Simulation summary

At the SevenNet-0 (machine-learned potential) level, WVN2 (P-3m1) shows a volume per atom of 9.5 Å³ per atom. According to PET-OMat-S (machine-learned potential), Al3P2As (P3m1) has an elastic stiffness constant C44 of 38.94 GPa. According to SevenNet-l3i5 (machine-learned potential), Au2GaAlO4 (P-3m1) has a wavenumber of the lowest-lying optical phonon at the Brillouin zone centre (negative if imaginary) of 53.61 cm^-1. At the DFT-PBEsol level, CsNaF2 (R-3m) (biaxial ε∥ = +1%, (0001) plane) (remark: doubtful) shows a hole effective mass (harmonic mean over directions) of 2.287 m_e. According to DFT-r2SCAN, Ca4Mn6MoO16 (Fmm2) has a magnetization M of 0.00 μB/atom. According to GFN1-xTB (tight binding), W3MoS2Se6 (Pm) (+4.5% strain along [010], no Poisson relaxation) has a hole effective mass (harmonic mean over directions) of 0.700 m_e, a total energy per atom referenced to zero strain of 17.99 meV atom⁻¹ and a σ (uniaxial, tension positive) of 6.543 GPa. At the DFT-PBE level, Cu3Pd5 (I4/mmm) shows a volume per atom of 14.2 Å³ per atom. At the GFN1-xTB (tight binding) level, In8P7As (Cm) (remark: without LO-TO splitting) shows a top zone-centre optical mode of 451 cm^-1.